dielectric-dependent r2SCAN hybrid on r2SCAN geometries run on BN (F-43m), N on B's site at the perfect screw dislocation, Burgers vector 1/2⟨110⟩, line along ⟨110⟩, lowest core structure found, one defect per 10.2 Å of line (remark: the same calculation in r2SCAN missed its lab check in Si) finished: binding energy to the dislocation (positive if they attract, Fermi level at mid-gap, charge -1 at the core and 0 in the bulk) = 4.60 eV